DFT results

Formula & Case & Method & Remark & C_Q(¹⁷O) [MHz] & EFG asymmetry parameter η \\
\hline
amorphous InGaZnO$_{4}$ (a-InGaZnO$_{4}$) & O atom (bonded to 2 In, 1 Ga and 1 Zn; 2.50 Å from the defect) at an O vacancy holding two H (charge +2; as one H on metal and a hydroxyl; the missing O was bonded to 2 In, 1 Ga and 1 Zn; nearest metals Ga at 2.0 Å, In at 2.2 Å, Zn at 2.5 Å, In at 2.5 Å and Zn at 3.2 Å) & DFT-r2SCAN & such values missed their lab check; a learned potential made the glass & -2.33 & 0.75 \\